Computed values

Task: estimate the r2SCAN+rVV10 result for a free-standing (210) film of 4 cation layers cut from brookite (Pbca) TiO2 (indexed on a 9.2 × 5.4 × 5.1 Å cell, with 7 H2O taken up on each face per 73 Å² cell) (remark: not checked against measurements).
Answer: spacing between cation layers 1 and 2 (counted from the surface, mean of both faces) 3.501 Å and spacing between cation layers 2 and 3 (counted from the surface, mean of both faces) 3.501 Å